First-principles data

With DFT-r2SCAN, we obtain for CsSnCl2Br perovskite (P4/mmm, tetragonal) (+1% equibiaxial strain in (001)) a strain perpendicular to the (001) plane of -0.309 %.